With PBEsol on HSE06 geometries, we obtain for the H_i–V_O center in alpha-quartz silicon dioxide (charge 0, spin 1/2, about C1 symmetry, nucleus: O with 2 Si at 1.61 Å, 3.85 Å from the atom with the most spin) (remark: this charge is never the stable one) a ¹⁷O A_iso of -2.97 MHz, an axial component of the ¹⁷O hyperfine tensor, (A∥ − A_iso)/2 of -0.77 MHz, an eQV_zz/h at the ¹⁷O nucleus of -5.07 MHz and a net unpaired spin inside the atomic Voronoi polyhedron of 0.008 electrons.
With DD-PBE0 on HSE06 geometries, we obtain for W on Hf's site in monoclinic HfO2 [P21/c] (charge 0, spin 1, about C1 symmetry, nucleus: O with 1 W at 2.14 Å and 3 Hf at 2.16 to 2.24 Å, 2.14 Å from the atom with the most spin) a ¹⁷O A_iso of 0.80 MHz, an axial component of the ¹⁷O hyperfine tensor, (A∥ − A_iso)/2 of 2.14 MHz, an eQV_zz/h at the ¹⁷O nucleus of -1.96 MHz and a net unpaired spin inside the atomic Voronoi polyhedron of 0.063 electrons.